Computed values

zircon ScVO4, Pb substituting for Sc, 25% Pb substitution; PBEsol+U (remark: doubtful); total magnetic moment per cell 0.149 Bohr magnetons; largest atomic spin magnetic moment 0.041 Bohr magnetons